DFT results

1. clean molybdenum (110) surface, reaction C4H11OSi* → CH3* + C3H8OSi* at a full inhibitor layer of methoxytrimethylsilane (bound by SiMe3(OMe) → SiC4H11O* + ½ H2; 2.6 per nm²), 1.54 nm² cell: r2SCAN+rVV10 (remark: other bonds change too) Si–C separation at the saddle point for the bond that breaks 2.13 Å, lower bound on the imaginary frequency along the reaction coordinate at the transition state 202 1/cm, ΔZPE‡ -0.09 eV